Computed values

At the rVV10 level, MgMn2Cl6 (C2/m) (remark: not the ground state) shows a shear modulus (Hill average) of 12.30 GPa, a Young's modulus (Hill average) of 31.80 GPa, a largest spin moment on one atom of 4.489 μB and a Poisson's ratio (Hill average) of 0.293.
According to vdW-DF-C09, BiSb (R3m) has a shear modulus (Hill average) of 20.09 GPa, a Young's modulus (Hill average) of 51.53 GPa, an elastic constant C11 of 91.68 GPa, an elastic constant C12 of 25.18 GPa, an elastic constant C13 of 25.14 GPa and an elastic constant C33 of 43.59 GPa.
At the PET-OMat-S (machine-learned potential) level, Sc₅SnTe₄ (No. 87) shows a shear modulus (Hill average) of 27.54 GPa, a Young's modulus (Hill average) of 71.62 GPa, an elastic constant C11 of 117.8 GPa, an elastic constant C12 of 35.97 GPa, an elastic constant C13 of 21.03 GPa and an elastic constant C33 of 146.7 GPa.
According to SevenNet-l3i5 (machine-learned potential), ZnSc2O (R-3m) (on the lattice of MgSc2O) has a shear modulus (Hill average) of 51.06 GPa, a Young's modulus (Hill average) of 134.1 GPa, an elastic constant C11 of 244.8 GPa, an elastic constant C12 of 124.4 GPa, an elastic constant C13 of 59.44 GPa and an elastic constant C33 of 153.3 GPa.